DFT results

formula  space group  case  lab value  functional  remark  result
AgCuInAlTe₄(1 0 2) slab  I4̄  -  -  r2SCAN+rVV10  -  surface formation energy 0.49 J m⁻²
Mg₃TiNi₂  Fd3̄m  -  -  DFT-r2SCAN  -  volume 16.1 Å³ per atom
NaGe₃SbTe₅(112̄0) slab  R3m  -  -  r2SCAN+rVV10  -  surface formation energy 0.46 J m⁻²
CsCuHfTe₃  Cmcm  -  -  DFT-HSE06  -  calculated smallest direct gap 0.32 eV; calculated band gap with SOC 0.12 eV
Rb₄AuO₄  I4/m  -  -  DFT-r2SCAN  -  K_0 27 GPa
Ti5MoN6  C2/m  dilute Ir solute  -  DFT-r2SCAN  -  solution enthalpy ΔH_sol of iridium 3.63 eV; E_sol(Ir) at the solubility limit 4.31 eV; ΔV_rel(Ir) 2.8 Å^3
Co₂AlSn  Fm3̄m  -  -  the RPA on formation and cohesion (on r2SCAN's orbitals)  -  E_coh (RPA) 3.91 eV per atom
Li2WO4-IV  C2/c  -  Li2WO4 (R-3): optical gap = 3.5 eV (indirect allowed Tauc fit, UV-Vis Kubelka-Munk Tauc plot)  DFT-HSE06  -  calculated VBM–CBM gap 5.26 eV
TlCu15Zn8Ge8S32  P-4  -  -  r2SCANh  -  volume 19.0 Å³ per atom
Nd5GaBi3  P63/mcm  -  -  r2SCAN+rVV10  4f levels left out  calculated VBM–CBM gap 0.00 eV
TaSbO₄  Pnna  -  TaSbO4 (phase not stated): band gap = 3.7 eV (powder)  DFT-r2SCAN  -  calculated VBM–CBM gap 3.43 eV
Ag₂CuPO₄  P1  -  -  DFT-r2SCAN  -  theoretical density 6.10 g/cm^3; E_compound − E_competing phases 67 meV per atom; cohesive energy of the solid 4.30 eV per atom
Ga₅P₃Te₃  Pc  -  -  DFT-HSE06  -  calculated VBM–CBM gap 0.79 eV
YCu2Sb2  P4/nmm  (102) surface  -  DFT-r2SCAN  perhaps lowered by a distortion  surface formation energy 0.36 J m⁻²
Tl₂GeSe₃  P1̄  -  -  DFT-r2SCAN  -  electronic part of the relative permittivity at the r²SCAN level 7.75
GdMoO₄F(1 0 2̄) slab  P2₁/c  -  -  DFT-r2SCAN  -  ionization potential (IP) 7.89 eV
InPb₃Bi  P2₁/m  -  -  r2SCAN+rVV10  -  volume 30.1 Å³ per atom
Sr₈Mn₃N₈  C2/m  -  -  DFT-r2SCAN  -  G 35 GPa; elastic modulus (E) 89 GPa
Ag₃CdIn(1 0 2̄) slab  P2₁/m  -  -  DFT-r2SCAN  -  work function Φ 4.23 eV
RuSe2  Pa-3  -  -  DFT-HSE06  -  calculated smallest direct gap 1.41 eV
PdAu₂Ga₃  Pmc2₁  -  -  DFT-r2SCAN  -  magnetization M 0.00 Bohr magnetons per atom
Pd₁₆B₃(1 1 0) slab  C2/c  -  -  RPBE  -  work function Φ 4.60 eV
orthorhombic perovskite NaSbO₃  -  -  -  DFT-HSE06  -  formation energy per atom -1.57 eV per atom
SrRhBi2  P4/nmm  -  -  r2SCAN+rVV10  -  volume 27.6 Å³ per atom